N5 Tb4 Zr2 [R-3m]; r2SCAN; formation energy -1.8 eV per atom
Al3 Fe2 Ni1 [P2/m]; r2SCAN; formation energy -0.4 eV per atom
Ni3InN [Pm-3m]; r2SCAN; formation energy -0.1 eV per atom
Fe3Co4Ge [P4/mmm]; r2SCAN; formation energy -0.2 eV per atom
Pd7 Se4 [P-43m]; HSE06; formation energy -0.2 eV per atom
Ag5 Ga24 In1 Se40 [P1]; r2SCAN+rVV10; formation energy -0.6 eV per atom
Ba2 Cu2 Mn1 [P-3m1]; r2SCAN+rVV10; formation energy 0.0 eV per atom
Mo1 Se14 V6 [R3]; r2SCAN+D4; formation energy -0.8 eV per atom
Al1 Co2 Hf1 [Fm-3m]; r2SCAN; formation energy -0.6 eV per atom
In1 O6 Ru1 Sr2 [P2_1/c]; r2SCAN; formation energy -2.2 eV per atom
Bi1 N1 Y2 [Cmcm]; r2SCAN; formation energy -1.4 eV per atom
Ca1 O12 Sn3 Ti4 [R-3]; r2SCAN; formation energy -2.7 eV per atom
As1 P2 [Cmc2_1]; r2SCAN; formation energy 0.0 eV per atom
Ca4 Co1 La3 Mn7 O24 [R3]; HSE06; formation energy -2.3 eV per atom
Pd8 S1 [R-3m]; r2SCAN; formation energy 0.0 eV per atom
Ca6 Cu22 Mg1 [Fm-3m]; BEEF-vdW; formation energy -0.1 eV per atom
Hf4 Li1 O39 Sc1 Zr15 [P1]; r2SCAN; formation energy -3.7 eV per atom
BiRhHf16Ti6O48 [Cmmm]; r2SCANh; formation energy -3.4 eV per atom
C8 In1 Te7 Zr16 [P-6m2]; r2SCAN; formation energy -1.0 eV per atom
Ce4 O11 Tl2 [P2_1/c]; r2SCAN; formation energy -2.7 eV per atom
CsInO2 [I-42d]; HSE06; formation energy -1.5 eV per atom
Co3Au2Al4 [I4/mmm]; r2SCAN; formation energy -0.4 eV per atom
Mo11 W5 [Pm]; r2SCAN; formation energy 0.0 eV per atom
Y4In2Se7 [P21/m]; r2SCAN+rVV10; formation energy -1.7 eV per atom
Bi3GaAl2Mo2Se13 [P312]; HSE06+D3; formation energy -0.6 eV per atom
Bi1 Lu12 O28 Ta3 [P2]; r2SCANh; formation energy -3.5 eV per atom
Sb6 Ti5 [P-31c]; r2SCAN; formation energy -0.5 eV per atom
C1 O1 Sc2 [I4_1/amd]; r2SCAN; formation energy -2.1 eV per atom
Sb1 Sn1 Ta3 W13 [I4mm]; r2SCAN; formation energy 0.0 eV per atom
Ba5 Br2 Nb1 O9 Sc2 [P4mm]; r2SCAN+rVV10; formation energy -3.2 eV per atom
Cu1 Ni7 Si16 [Fm-3m]; r2SCAN; formation energy -0.3 eV per atom
Al2 Li8 S16 Sb1 V1 Zn4 [P2]; r2SCAN+rVV10; formation energy -1.1 eV per atom